Relaxed structures from a DFT study of a C vacancy near the interface of SiO2 on 4H-SiC(1-100)

They can include metastable forms and reference structures, such as a clean host or a free molecule. Learned potentials proposed many of the starting structures, and made any amorphous part.

A periodic cell (C159H8O138Si224, charge +1, net moment 1 μB), relaxed in HSE06:
529
Lattice="12.3112 10.0772 0 -12.3112 10.0772 0 -0.1149 0.7693 25.09" pbc="T T T"
Si -4.682 5.176 0.192
Si 4.532 5.278 0.189
C -4.544 7.08 0.208
C 7.784 7.12 0.221
C -7.704 7.195 0.165
C 4.622 7.191 0.172
H -9.288 10.028 0.188
H 3.061 10.028 0.189
Si -4.675 15.252 0.213
Si 4.53 15.357 0.183
Si 1.484 5.29 0.326
C 1.499 7.182 0.254
Si 1.485 15.369 0.332
C 1.489 17.26 0.264
Si -1.562 5.153 0.364
C -1.563 7.043 0.379
Si -1.566 15.231 0.382
C -1.567 17.154 0.39
Si 3.03 2.784 1.125
C -3.157 4.551 1.144
Si -9.251 7.76 1.145
Si -6.143 7.773 1.063
Si 3.066 7.758 1.145
Si 6.169 7.764 1.08
Si 6.099 12.766 1.142
Si 3.033 12.862 1.128
C 6.083 14.65 1.06
C -6.228 14.661 1.066
Si -0.016 2.639 1.158
Si -3.125 2.706 1.174
C -0.014 4.525 1.183
C 3.038 4.676 1.196
Si -3.093 7.76 1.212
Si -0.024 7.76 1.195
C -9.281 9.629 1.211
C -0.065 9.639 1.209
C 3.068 9.629 1.212
C 6.219 9.641 1.19
C -6.144 9.657 1.174
C -3.114 9.656 1.196
Si -0.012 12.725 1.172
Si -6.209 12.769 1.152
Si -3.121 12.77 1.245
C -3.155 14.623 1.155
C -0.012 14.621 1.19
C 3.04 14.754 1.197
Si -0.018 17.83 1.216
C -0.115 19.7 1.231
Si 9.224 7.712 1.281
C -1.601 2.045 2.044
C 1.524 2.083 2.034
Si -7.721 10.281 2.032
Si 4.61 10.281 2.05
C 7.669 12.133 2.044
C -7.76 12.18 2.01
C 1.537 12.166 2.038
C 4.562 12.176 2.013
Si -10.818 10.272 2.068
Si -4.644 10.266 2.103
Si -1.58 10.262 2.109
Si 1.512 10.271 2.053
Si 7.683 10.254 2.144
C -4.675 12.164 2.08
C -1.562 12.158 2.085
Si 10.711 10.24 2.153
Si -6.197 5.215 2.88
Si -3.128 5.214 2.92
Si 6.113 5.211 2.891
C -6.159 7.114 2.859
C 3.061 7.135 2.929
C 6.158 7.112 2.871
Si -3.128 15.266 2.945
C 3.056 17.213 2.93
Si -0.026 5.196 2.954
Si 3.048 5.248 2.958
C -3.1 7.107 2.958
C -0.021 7.096 2.95
Si -0.023 15.271 2.967
Si 3.05 15.326 2.959
C -3.099 17.171 2.999
C -0.025 17.172 2.966
Si -1.581 2.694 3.829
Si 1.513 2.706 3.818
C -4.662 4.583 3.798
C -1.584 4.579 3.812
C 1.513 4.593 3.846
C 4.588 4.597 3.813
Si -7.703 7.75 3.791
Si -4.644 7.734 3.818
Si -1.56 7.729 3.843
Si 1.517 7.743 3.832
Si 4.606 7.746 3.798
Si 7.658 7.719 3.846
C -10.813 9.63 3.834
C -7.716 9.639 3.81
C 1.508 9.632 3.828
C 4.605 9.636 3.817
Si -7.74 12.784 3.804
Si -4.658 12.776 3.841
Si -1.564 12.773 3.847
Si 1.519 12.78 3.823
Si 4.576 12.787 3.804
Si 7.669 12.775 3.827
C -4.667 14.666 3.817
C -1.578 14.663 3.832
C 4.591 14.675 3.81
Si 1.52 17.818 3.841
C -4.641 9.622 3.854
C -1.57 9.618 3.861
C 7.687 9.609 3.871
C 10.726 9.605 3.883
C 1.517 14.67 3.851
Si -1.551 17.793 3.874
Si -0.024 0.183 4.736
C -0.037 2.076 4.699
Si -9.26 10.259 4.707
Si -6.186 10.261 4.713
Si -3.104 10.254 4.74
Si -0.026 10.258 4.728
Si 3.051 10.258 4.707
Si 6.124 10.264 4.721
C 9.203 12.146 4.72
C -9.269 12.154 4.699
C -6.2 12.154 4.694
C -3.108 12.152 4.722
C -0.023 12.155 4.714
C 3.052 12.154 4.701
C 6.125 12.152 4.681
Si 9.207 10.254 4.77
Si -4.651 5.22 5.586
Si -1.574 5.218 5.596
Si 1.506 5.223 5.62
Si 4.589 5.223 5.591
C -7.712 7.121 5.575
C -4.643 7.111 5.589
C -1.563 7.108 5.61
C 1.513 7.117 5.611
C 4.601 7.12 5.579
C 7.668 7.111 5.609
Si -4.652 15.295 5.602
Si -1.572 15.293 5.613
Si 1.508 15.299 5.626
Si 4.59 15.302 5.588
C -1.563 17.184 5.632
C 1.513 17.194 5.617
Si -0.039 2.704 6.481
C -3.106 4.59 6.478
C -0.044 4.592 6.494
C 3.052 4.593 6.495
Si -6.176 7.741 6.475
Si -3.103 7.738 6.491
Si -0.031 7.738 6.505
Si 3.059 7.738 6.488
Si 6.131 7.74 6.486
C -9.264 9.627 6.48
C -6.18 9.628 6.48
C -3.097 9.626 6.504
C -0.029 9.626 6.498
C 3.049 9.627 6.481
C 6.135 9.629 6.484
C 9.214 9.625 6.521
Si -9.27 12.78 6.472
Si -6.188 12.776 6.462
Si -3.101 12.776 6.497
Si -0.033 12.779 6.488
Si 3.044 12.779 6.473
Si 6.129 12.779 6.457
Si 9.21 12.781 6.497
C -6.192 14.664 6.469
C -3.106 14.667 6.489
C -0.04 14.668 6.503
C 3.055 14.67 6.496
C 6.122 14.665 6.462
Si -3.103 17.814 6.509
Si -0.027 17.814 6.517
Si 3.062 17.816 6.488
C -0.032 19.703 6.502
C 1.493 2.076 7.35
C -7.725 12.151 7.323
C 4.592 12.151 7.32
C 7.665 12.153 7.35
C -1.561 2.084 7.393
Si -10.803 10.26 7.377
Si -7.722 10.256 7.355
Si -4.639 10.259 7.371
Si -1.559 10.262 7.396
Si 1.507 10.258 7.377
Si 4.589 10.258 7.357
Si 7.67 10.261 7.381
Si 10.753 10.264 7.406
C -4.648 12.153 7.351
C -1.56 12.161 7.395
C 1.499 12.153 7.355
C -6.167 7.113 8.241
C 6.143 7.113 8.248
Si -6.191 15.298 8.238
Si 6.123 15.299 8.232
Si -3.102 5.226 8.26
Si -0.052 5.223 8.28
Si 3.052 5.22 8.283
C -3.101 7.118 8.264
C -0.039 7.115 8.286
C 3.061 7.114 8.27
Si -3.103 15.301 8.27
Si -0.05 15.299 8.287
Si 3.054 15.297 8.283
C -3.101 17.194 8.277
C -0.037 17.192 8.294
C 3.062 17.192 8.27
Si 1.484 2.695 9.122
C -4.655 4.593 9.089
C 1.487 4.585 9.144
Si -7.688 7.729 9.141
Si -4.636 7.746 9.148
Si 4.62 7.729 9.145
C -7.715 9.613 9.117
C -4.63 9.631 9.139
C 4.596 9.613 9.118
C 7.68 9.631 9.145
Si -7.72 12.78 9.076
Si -4.648 12.782 9.119
Si 1.487 12.772 9.125
Si 4.594 12.78 9.075
Si 7.663 12.784 9.119
C -4.657 14.669 9.095
C 1.49 14.662 9.147
Si -1.559 2.712 9.184
C -1.585 4.603 9.206
C 4.606 4.591 9.164
Si -1.582 7.746 9.182
Si 1.512 7.74 9.152
Si 7.673 7.745 9.157
C -10.81 9.627 9.152
C -1.554 9.635 9.172
C 1.501 9.627 9.152
C 10.758 9.635 9.177
Si -1.559 12.787 9.185
C -1.584 14.679 9.211
C 4.609 14.668 9.161
Si -1.58 17.823 9.19
Si 1.515 17.817 9.155
C -9.261 12.121 9.902
C -6.203 12.145 9.948
C 3.054 12.121 9.903
C 6.11 12.144 9.948
Si -9.251 10.225 10.004
Si 3.06 10.225 10.005
Si -6.182 10.263 9.986
Si -3.094 10.272 10.041
Si 6.127 10.262 9.991
Si 9.216 10.273 10.044
C -3.116 12.155 10.013
C 9.195 12.155 10.013
C -0.015 2.095 10.101
Si -0.023 10.268 10.082
C -0.014 12.172 10.102
Si -0.021 20.346 10.084
Si -4.664 5.233 10.835
Si -4.664 15.31 10.841
Si 1.479 5.233 10.912
C -7.645 7.112 10.923
C -4.631 7.132 10.929
C 1.517 7.124 10.925
C 4.665 7.112 10.928
C 7.679 7.132 10.936
Si 1.481 15.31 10.915
C 1.518 17.201 10.928
Si 4.647 5.219 10.976
Si -1.596 5.256 11.014
C -1.603 7.149 10.988
Si -1.595 15.332 11.018
Si 4.648 15.296 10.973
C -1.602 17.226 10.992
Si -9.277 12.775 11.599
Si 3.035 12.775 11.6
C 3.031 4.586 11.731
C -6.173 9.679 11.748
Si -6.245 12.753 11.7
Si 6.067 12.752 11.7
C 3.033 14.663 11.732
C -3.194 4.564 11.774
Si 3.108 7.694 11.768
Si -6.136 7.806 11.824
Si -0.032 7.762 11.802
Si 6.175 7.805 11.83
C -9.236 9.567 11.784
C 3.074 9.567 11.785
C -3.09 9.697 11.828
C 6.137 9.679 11.754
C 9.22 9.696 11.829
Si -3.102 12.762 11.784
Si 9.209 12.763 11.785
C -6.106 14.625 11.846
C -3.193 14.641 11.776
C 6.206 14.624 11.839
Si -0.03 17.837 11.806
Si 3.111 17.772 11.767
Si -0.013 2.751 11.918
C -0.048 4.648 11.92
Si -3.14 7.821 11.868
C -0.019 9.625 11.877
Si -0.013 12.828 11.919
C -0.047 14.724 11.923
Si -3.139 17.897 11.871
C -0.017 19.702 11.877
C 1.615 2.051 12.643
Si -7.719 10.28 12.638
Si 4.591 10.28 12.641
C 1.615 12.127 12.644
C -7.798 12.169 12.574
C -4.709 12.201 12.621
C 4.515 12.169 12.577
C 7.603 12.201 12.623
C -1.576 2.085 12.704
Si -10.74 10.222 12.681
Si 1.57 10.221 12.682
Si -4.663 10.336 12.655
Si 7.648 10.335 12.66
C -1.577 12.164 12.704
Si -1.55 10.293 12.784
Si 10.761 10.29 12.78
O -3.621 4.946 13.125
O -3.618 15.02 13.128
O 3.277 6.921 13.218
O 3.281 16.999 13.217
O -0.074 7.103 13.3
O -0.076 17.177 13.303
Si 2.984 5.332 13.435
Si 2.985 15.411 13.436
O -5.928 7.514 13.451
O 6.386 7.512 13.458
O -3.345 7.573 13.498
Si -5.157 14.522 13.508
Si 7.149 14.525 13.501
O -3.343 17.647 13.5
Si 0.079 5.509 13.607
Si 0.079 15.584 13.611
H -1.645 2.475 13.729
H -1.645 12.554 13.728
O 2.124 2.526 13.922
O 2.124 12.602 13.923
O -4.998 12.911 13.86
O 7.312 12.915 13.859
H -7.679 9.83 14.043
H 4.629 9.83 14.046
Si -8.548 12.857 14.108
Si 3.763 12.857 14.11
O 1.56 5.244 14.178
O -10.58 9.718 14.211
O -4.704 9.738 14.17
O 1.732 9.715 14.211
O 7.61 9.735 14.175
O 1.561 15.324 14.179
O 4 4.403 14.304
Si -4.658 8.113 14.323
Si 7.658 8.109 14.329
O 10.816 9.817 14.347
O 3.996 14.481 14.308
O -1.489 9.836 14.358
O -5.702 5.125 14.825
O -0.923 5.105 14.803
O -5.673 15.2 14.843
O -0.922 15.174 14.807
O -8.109 12.168 15.473
O 4.202 12.172 15.477
O 2.792 7.748 15.746
Si 1.764 9.009 15.661
O 2.798 17.827 15.739
Si 1.766 19.084 15.658
O 7.669 7.848 15.924
O -4.661 7.854 15.918
Si -1.123 9.431 15.888
Si -1.113 19.502 15.875
O 0.237 8.542 15.958
O 0.241 18.606 15.95
Si -0.958 4.712 16.37
O 5.08 6.417 16.45
Si -0.966 14.772 16.373
Si -6.197 15.247 16.367
Si 6.108 15.25 16.356
O -1.279 3.13 16.461
O -7.232 6.422 16.459
O -1.287 13.19 16.46
O -2.359 8.707 16.604
O -2.342 18.797 16.62
O -10.022 10.105 16.74
O 2.295 10.109 16.737
O 11.559 10.73 16.733
Si -8.321 7.539 16.83
Si 3.994 7.535 16.826
O -0.791 10.715 16.788
Si -8.099 12.927 16.903
Si 4.21 12.927 16.909
O -6.807 13.868 16.947
O 5.495 13.878 16.952
O 2.978 3.877 17.081
O 0.472 4.957 17.128
O -2.158 5.485 17.105
O -7.683 9.036 17.087
O 4.634 9.033 17.079
O 2.964 13.937 17.1
O 0.461 15.016 17.136
O -2.171 15.542 17.104
O -4.86 5.285 17.191
Si -3.812 8.385 17.231
Si 8.517 8.376 17.238
O -4.876 15.366 17.238
Si -0.581 2.052 17.439
Si -0.609 12.126 17.47
O 0.958 2.457 17.702
Si -8.715 10.162 17.707
Si 3.604 10.161 17.702
O 0.939 12.514 17.717
Si 1.558 3.957 17.822
Si 1.541 14.012 17.837
O -8.125 11.659 17.915
O 4.199 11.655 17.915
Si -3.514 5.564 17.981
O -4.535 9.665 17.97
O 7.789 9.659 17.973
Si -3.511 15.628 18.005
O 3.273 7.12 18.221
O 3.254 17.202 18.218
O -3.654 7.165 18.321
O -3.633 17.237 18.331
O -1.244 2.101 18.903
O -1.273 12.227 18.931
O -3.463 4.401 19.125
O -9.116 9.618 19.181
O 3.205 9.616 19.176
O -3.445 14.467 19.154
O 1.844 4.369 19.357
O 1.816 14.422 19.374
Si -4.303 10.228 19.508
Si 8.02 10.226 19.506
Si -8.977 8.042 19.551
Si 3.341 8.042 19.551
O -2.735 9.809 19.646
O 9.584 9.798 19.656
O -4.429 11.889 19.797
O 7.911 11.889 19.799
O -7.5 7.793 20.146
O 4.814 7.799 20.161
Si -3.758 13.354 20.32
Si 8.565 13.37 20.292
O -0.616 8.19 20.374
O -0.613 18.284 20.393
Si -0.998 2.199 20.493
O 2.085 7.654 20.461
O -5.312 9.34 20.477
O 7.008 9.348 20.481
Si -1.034 12.264 20.53
O 2.083 17.734 20.473
Si -1.644 9.402 20.761
Si -1.64 19.493 20.777
Si 1.238 4.37 20.852
Si 1.208 14.436 20.868
O -2.352 2.903 21.025
O 0.242 3.102 20.974
O 0.417 5.762 21.047
O 0.193 13.189 21.013
O 0.405 15.843 21.049
Si 0.622 7.372 21.07
Si -6.216 8.094 21.069
Si 6.105 8.098 21.072
O -0.787 10.75 21.058
O 11.505 10.778 21.086
O -2.407 12.902 21.091
Si 0.621 17.448 21.081
O -5.388 6.705 21.256
O 6.934 6.711 21.258
O 7.799 14.282 21.439
O -4.516 14.296 21.451
O 2.45 4.171 21.944
O -2.63 8.998 21.968
O 9.69 9.041 22.003
O 2.428 14.24 21.952
Si -4.516 5.675 22.165
Si -4.505 15.761 22.171
O -3.078 6.448 22.362
O -3.073 16.558 22.364
O -6.853 8.366 22.526
O 5.494 8.375 22.538
O 0.645 7.901 22.586
O 0.634 17.964 22.6
Si -2.937 7.909 23.083
Si -2.94 18.01 23.098
O -9.398 9.021 23.167
O 2.947 8.989 23.153
Si 2.747 4.517 23.495
Si 2.739 14.592 23.499
Si -7.849 8.95 23.628
Si 4.484 8.938 23.636
O -5.002 5.485 23.717
Si 1.413 8.798 23.662
O -11.628 10.283 23.724
O 0.768 10.305 23.706
Si 9.059 11.83 23.691
O -4.978 15.591 23.733
Si 1.386 18.876 23.675
O 4.095 5.426 23.771
O -7.344 10.507 23.761
O 4.989 10.494 23.796
O 4.088 15.501 23.767
O 1.46 5.421 23.919
O -4.31 8.25 23.928
O 7.996 8.257 23.946
O -4.661 10.986 23.884
O -1.815 10.953 23.918
O 1.455 15.5 23.927
H -1.626 5.509 24.043
O 7.679 10.99 23.972
O -1.663 8.123 24.067
O 10.389 10.955 24.093
H -1.639 15.626 24.05
O -1.666 18.213 24.09
Si -0.386 1.029 24.617
O 2.858 3.27 24.57
Si -0.325 11.117 24.583
Si -6.136 11.202 24.572
Si 6.194 11.198 24.599
Si -3.238 11.29 24.622
O 2.862 13.346 24.574
O 9.064 13.107 24.698
O -0.105 2.641 24.775
O -0.09 12.734 24.785
O -6.346 12.81 24.764
O 5.959 12.803 24.76
O -3.227 12.911 24.833
